hydroxylated (001) face of monoclinic-phase HfO2 bearing 7.6 bridging OH groups per square nanometer, surface O atom (bonded to 2 Hf, and to Hf of the adsorbate; 0.6 Å below the adsorbate-free surface's top heavy atom; one of 2 alike) beside the adsorbed product of the step O-H* + Hf(NEtMe)4 → O-Hf(NEtMe)3* + HNEtMe, surface coverage 0.95 nm⁻² | PBEsol ΔSCF on r2SCAN+rVV10 geometries (remark: its lab check passed, but had no case like this; the product may have lower forms) | BE(O 1s) relative to E_vac of the surface prior to adsorption (single-line experimental calibration) 534.95 eV | O 1s BE shift from the substrate signal -0.46 eV